DFT results

PtSi (Pnma), free-standing 0.64 nm diameter [100] nanowire, 12 atoms/cell, cell formula Pt$_6$Si$_6$ by RPBE on rescaled r2SCAN geometries (remark: this method missed its lab check on elements' work functions; partly reconstructed from the ideal cut; counted from a Fermi level inside its gap) -> WF 4.60 eV
gas-phase dissociation Si(NH2)(NMe2) → Si(NMe2) + NH2 by B2GP-PLYP-D3(BJ)//ωB97X-D3(BJ) (remark: not checked against measurements) -> energy required to break the bond at T = 0 K 4.14 eV
the gas-phase dissociative electron attachment e⁻ + C3H8 → nPr⁻ + H, parent molecule: propane by B2GP-PLYP-D3(BJ)//ωB97X-D3(BJ) (remark: not checked against measurements) -> thermodynamic threshold (T = 0 K) 4.34 eV
(Zn, Si)-codoped w-AlN with Zn on 4.17% and Si on 4.17% of cation sites, cell and ions relaxed to zero stress, one Al$_{44}$Zn$_2$Si$_2$N$_{48}$ SQS cell, single ferroelectric domain by r2SCAN meta-GGA (remark: not checked against measurements) -> piezoelectric tensor element e33 1.40 C/m2, piezoelectric tensor element e31 -0.56 C/m2, piezoelectric tensor element e15 -0.30 C/m2, effective thin-film piezoelectric coefficient e$_{31}$,f -0.94 C/m2
ZnGaInO$_4$ (P2/m), substitutional Pt on the Ga site, Ga and Zn arranged in rows, 0 charge state, total spin 1/2, symmetry close to Cs by DD-PBE0 on HSE06 geometries -> N↑ − N↓ summed over all Ga atoms 0.00 electrons, N↑ − N↓ summed over all In atoms 0.00 electrons, N↑ − N↓ summed over all O atoms 0.36 electrons, N↑ − N↓ summed over all Pt atoms 0.61 electrons, N↑ − N↓ summed over all Zn atoms 0.03 electrons
the gas-phase ligand exchange MoCl4 + SiH3N(CH3)2 → Mo(N(CH3)2)Cl3 + SiH3Cl by ωB97X-D3(BJ) -> ΔS‡ for the triplet channel referenced to the isolated reactants (T = 298 K, p = 1 bar) -197.4 J/(mol K), zero-point vibrational energy (ZPVE) contribution to the enthalpy of activation from the isolated reactants on the triplet surface 8.7 kJ mol⁻¹
perovskite-phase SrTiO$_3$, I4cm film in (001) orientation, in-plane lattice locked to CaRuO$_3$, pseudocubic axes labeled so that a ≤ b by r2SCAN+rVV10 (remark: this method missed its lab check; the cell is polar, so this may be a frozen ferroelectric's response; r2SCAN+rVV10 missed a lab check of how strain shifts anatase's soft mode; omits the quantum motion that keeps real SrTiO3 non-polar) -> ω$_{soft}$ (E ∥ a) 151 cm-1, polar soft-mode frequency ω$_{SM}$ along b 151 cm-1, soft-mode wavenumber along c 139 cm-1, fractional soft-mode contribution to ε$_{ion}$ along a 0.32, proportion of the ionic dielectric response along b arising from the soft phonon 0.32, proportion of the ionic dielectric response along c arising from the soft phonon 0.28
gaseous Pt(MeCp)2 by ωB97M-V//PBE0-D3(BJ) -> ground-state spin multiplicity, M = 2S + 1 1
amorphous In-Zn-O with In:Zn = 1:2, Zn atom (bonded to 5 O; 3.36 Å from the defect) at an O vacancy (charge +2; the missing O was bonded to 3 In and 2 Zn; nearest metals Zn at 2.2 Å, In at 2.4 Å, In at 2.4 Å, Zn at 2.4 Å and In at 2.6 Å) by HSE06 on r2SCAN geometries (remark: such values missed their lab check; a learned potential made the glass) -> QCC C_Q for Zn-67 17.1 MHz
gas-phase dissociative electron attachment e⁻ + HfEtCl → HfEt + Cl⁻ by B2GP-PLYP-D3(BJ)//ωB97X-D3(BJ) (remark: not checked against measurements; the spin-orbit correction may lower a closed shell slightly too much) -> thermodynamic threshold (T = 0 K) 1.79 eV
Ge vacancy near the interface of pseudomorphic Si$_{0.75}$Ge$_{0.25}$ on Si(001), 7.6 Å into Si$_{0.75}$Ge$_{0.25}$ from interface no. 1, site having 2 Ge and 2 Si atoms as bonding partners by r2SCAN meta-GGA (remark: one site in one model; shallow levels aren't counted; a nearby site is lower; a lower state of another sort isn't counted) -> equilibrium trap charge state with the Fermi level at E$_v$ of Si$_{0.75}$Ge$_{0.25}$ 0.00 e, stable charge state at the CBM of Si$_{0.75}$Ge$_{0.25}$ -2 e
amorphous MoO$_3$, OH coverage 4.1 nm⁻² (native MoOx model), reaction O-H* + MoOF4 → O-MoF4(OH)*, 1.46 nm² supercell by HSE06-D3(BJ)//r2SCAN+rVV10 (remark: r2SCAN+rVV10 missed its lab check on barriers; from a constrained structure, not a true saddle; one patch of a glass that a learned potential made) -> activation energy from the adsorbed state 1.29 eV, TS energy relative to separated reactants 0.43 eV
amorphous SiO$_2$ after drying, with exposed, strained Si and a free OH coverage of 1.4 per nm², reaction BuSH → SBu* + H* (by S-H scission, opening one of the surface's Si-O bonds; BuSH = butanethiol), at a gas pressure of 10 Pa, in a 1.45 nm² simulation cell by transition-state theory on HSE06-D3(BJ)//r2SCAN+rVV10 (remark: r2SCAN+rVV10 missed its lab check on sticking probabilities; one patch of a glass that a learned potential made; the product can fall back, so it assumes a further step that takes 1 s; the slab has a lower form) -> log10 of the net rate per site in s⁻¹ at 150 °C, for this reaction in the absence of competing ones 4.4, log10 of the net rate per site in s⁻¹ at 250 °C, for this reaction in the absence of competing ones 4.3, log10 of the net rate per site in s⁻¹ at 350 °C, for this reaction in the absence of competing ones 2.1, log10 of the net rate per site in s⁻¹ at 450 °C, for this reaction in the absence of competing ones -0.1
oxygen vacancy in amorphous mixed In–Ga oxide, metal ratio In:Ga = 1:2, independent structural model 3 with 180 atoms by DD-PBE0 (remark: a learned potential made the glass; not checked against measurements; the highest saddle's energy is only estimated) -> long-range diffusion barrier relative to the most stable site, q = +2 1.15 eV
Al$_5$Y$_3$O$_{12}$ garnet, Si interstitial by HSE06 hybrid DFT -> nearest-neighbor Si-O distance (charge state +4) 1.59 Å, nearest-neighbor Si-O distance (charge state +2) 1.64 Å, nearest-neighbor Si-O distance (charge state 0) 1.70 Å
interstitial N in a stack of monoclinic HfO2(010) between TiN(001) electrodes with 3.7 more O per nm², 1.7 Å from the electrode's outer plane at interface 1, 9.4×10¹³ per cm² by r2SCAN meta-GGA (remark: one site in one model; only its sign was checked against measurements) -> shift of the metal/oxide barrier for electrons (positive toward higher effective work function) 0.04 eV
RhSi (P2$_1$3), Rh-on-Si antisite defect by RPBE + dilute-defect thermodynamics with r2SCAN vibrations (remark: not checked against measurements) -> log₁₀ of the thermal-equilibrium defect concentration per lattice site at 400 °C at exact stoichiometry -12.9, log10 of the equilibrium defect concentration per lattice site at 400 °C with 0.2 at.% excess Rh -3.8, log10 of the equilibrium defect concentration per lattice site at 400 °C with 0.2 at.% excess Si -22.1
zinc blende GaN with Zn on 12.5% of the cation sites and Mo on 4.17% of the cation sites, stress-free, one quasi-random Ga40Zn6Mo2N48 cell by r2SCAN+rVV10 (remark: not checked against measurements) -> E − E$_{wz}$ 4.6 meV per formula unit
scandium-doped tetragonal HfO$_2$ (P42/nmc), 6.25% of cation sites, with O vacancies on 1.56% (compensating) plus 1.56% (uncompensated) of O sites, 0 GPa, Hf$_{30}$Sc$_2$O$_{62}$ quasirandom supercell, single configuration by DFT (PBEsol) (remark: the same calculation in r2SCAN+rVV10 missed its lab check; the tetragonal cell is distorted, and is tetragonal only on average) -> energy relative to the polar orthorhombic Pca2_1 phase 41.9 meV per formula unit
H-terminated Si(100)-(2×1) (one H per dimer atom), C atom (in C2H2; bonded to H and C, and to Si of the surface; one of 2 alike) of reacted C2H2 (inserted into a surface Si-Si bond), adsorption density 0.85 nm⁻² by PBEsol ΔSCF on r2SCAN+rVV10 geometries (remark: other products may be lower; less sure, as electrons probably drifted into a level that the hole pulls down) -> E$_B$(C 1s) (adsorbate-free surface E$_{vac}$ = 0, calibrated to one experimental line) 288.54 eV
initially bare wurtzite ZnO(10-10), after replacing 0.7 O per nm² by 2 Br each, removal of one surface atom as ZnBr2(g), 1.34 nm² cell by rev-vdW-DF2//r2SCAN+rVV10 (remark: not checked against measurements; an upper bound) -> lowest removal energy found among the sites, with any ligands supplied by the surface 3.08 eV
single Al atom adsorbed on a suspended 2H-MoTe$_2$ monolayer by rev-vdW-DF2 (remark: a carrier spreads over the cell; such values missed their lab check) -> (0/+) CTL above the VBM 0.80 eV, donor ionization energy (0/+) 0.31 eV, defect level ε(+1/0) with respect to the vacuum level -4.28 eV
loss of one H atom from adsorbed CH$_3$NCH$_2$ to the surface, forming CH$_2$NCH$_2$* and H*, on Si-terminated WSi$_2$(112) in the tetragonal phase by harmonic transition-state theory on r2SCAN+rVV10//rev-vdW-DF2 (remark: the same calculation in rev-vdW-DF2 missed its lab check on barriers; the surface itself rearranges) -> log10 of the forward rate constant in s⁻¹ at 200 °C 6.8, log10 of the forward rate constant in s⁻¹ at 300 °C 7.8, log10 of the forward rate constant in s⁻¹ at 400 °C 8.5
gas-phase reaction BiI → Bi + I by r2SCAN-D4//PBE0-D3(BJ) (remark: not checked against measurements; spin-orbit coupling is treated only roughly) -> bond dissociation enthalpy (BDE) at 298 K 204.5 kJ mol⁻¹
F_O in the TiN(001)–m-ZrO$_2$(010)–TiN(001) capacitor stack with 5.5 surplus O per nm², within the monoclinic ZrO$_2$ layer, d = 4.6 Å from the electrode's outermost plane, interface 1, 3 Zr neighbours, 9.2×10¹³ cm^-2 by r2SCAN meta-GGA (remark: one site in one model; not checked against measurements) -> defect formation energy at the electrode Fermi level, referenced to F$_2$ and O$_2$ molecules -0.58 eV
an As dangling bond (backed by one Al, one Ga and one In) near the interface of Al2O3 on As-terminated In0.5Ga0.5As(001), 0.8 Å into the In0.5Ga0.5As from interface 2, the lower As-terminated (001) face of In0.5Ga0.5As against Al2O3 by HSE06 hybrid DFT (remark: one site in one model; shallow levels aren't counted; the defect moves or rebonds away from this site) -> equilibrium trap charge state with the Fermi level at E$_v$ of In$_{0.5}$Ga$_{0.5}$As 1 e, stable charge state at the CBM of In$_{0.5}$Ga$_{0.5}$As -1 e
4H-SiC, substitutional As on the Si site complexed with a vacancy on the C sublattice, Si_h–C_k site pair, total magnetization 1 μ_B (q = 0) and 0 μ_B (q = -1) by HISS (remark: such values missed their lab check) -> E$_{rel}$ (q = 0, from the q = -1 geometry) 0.64 eV, S$_{HR}$ in charge state 0, from the geometry of charge state -1 19, effective phonon frequency ħΩ for charge state 0 in the 0/-1 configuration coordinate diagram 31 meV, E$_{rel}$ (q = -1, from the q = 0 geometry) 0.61 eV, S$_{HR}$ in charge state -1, from the geometry of charge state 0 14, effective phonon frequency ħΩ for charge state -1 in the 0/-1 configuration coordinate diagram 38 meV
Zn$_2$Ca (Imma), relaxed using the r2SCAN functional, a the shortest axis and c the longest by DFT (PBEsol) -> ⟨v$_F$⟩ 6.27 ×10⁵ m/s
HfO$_2$ (Pca2$_1$), substitutional Se on the O site, Wyckoff 4a site with 3 Hf + 1 O neighbours, mean distance 2.21 Å, chemical potentials set to the elemental phases by HSE06 hybrid DFT (remark: not checked against measurements) -> E$_{form}$ (E$_F$ at midgap) 6.77 eV, thermodynamically stable charge state at E$_F$ = E$_{VBM}$ + E$_g$/2 0.00 e, E$_f$(q = +4, E$_F$ = E$_{VBM}$) -0.12 eV, E$_f$(q = +2, E$_F$ = E$_{VBM}$) 2.63 eV, E$_f$(q = 0, E$_F$ = E$_{VBM}$) 6.77 eV
bixbyite In$_2$O$_3$ (Ia-3), vacancy on the In sublattice complexed with the H interstitial, defect charge -1, S = 1/2, In position (6 × O, d$_{avg}$ = 2.19 Å), ~C1 point symmetry by PBEsol on HSE06 geometries (remark: this charge is never the stable one) -> N↑ − N↓ summed over all H atoms 0.00 electrons, N↑ − N↓ summed over all In atoms -0.02 electrons, N↑ − N↓ summed over all O atoms 1.02 electrons
abstraction reaction TiBr$_4$ + H → TiBr$_3$ + HBr in the gas phase by transition-state theory with Eckart tunneling on ωB97M-V//ωB97X-D3(BJ) (remark: not checked against measurements) -> common logarithm of the high-pressure limiting rate coefficient in cm³ molecule⁻¹ s⁻¹ at 100 °C -12.8, common logarithm of the high-pressure limiting rate coefficient in cm³ molecule⁻¹ s⁻¹ at 200 °C -12.1, common logarithm of the high-pressure limiting rate coefficient in cm³ molecule⁻¹ s⁻¹ at 300 °C -11.6, common logarithm of the high-pressure limiting rate coefficient in cm³ molecule⁻¹ s⁻¹ at 400 °C -11.3
Ru2Al3 (I4/mmm), randomly placed Al vacancies, 3.0 per 100 lattice sites, or 5% of the Al sites, atoms at rest, averaged over directions by LDA + Kubo-Greenwood on PBEsol geometries (remark: not checked against measurements) -> residual electrical resistivity 49.1 micro-ohm cm, concentration-normalised residual resistivity of the defects 16 μΩ cm per % of sites